compound	space group	functional	result
(110)-oriented Sc5CO4 surface	I4/m	r2SCAN meta-GGA	γ_surf 1.4 J/m^2
VW6Mo2As	P4/nmm	r2SCAN meta-GGA	volume 16 Å³/atom
half-Heusler MgNiBi	F-43m	r2SCAN meta-GGA	volume 20 Å³/atom
AlGa2Zr	I4/mmm	r2SCAN meta-GGA	magnetic moment per atom 0.0 μB per atom
NaB2AsO6	R-3	r2SCAN meta-GGA	volumetric mass density 3.68 g cm⁻³; energy relative to the most stable decomposition products 28 meV atom⁻¹; cohesive energy 5.42 eV per atom
ScAlTeO6	P312	r2SCAN meta-GGA	enthalpy of formation -2.5 eV per atom
ThRu2SiP	I4mm	GGA-PBEsol	volumetric mass density 9.96 g cm⁻³; DOS(E_F) 0.51 per eV per atom
Sn4Rh	P3_121	r2SCAN meta-GGA	enthalpy of formation -0.2 eV per atom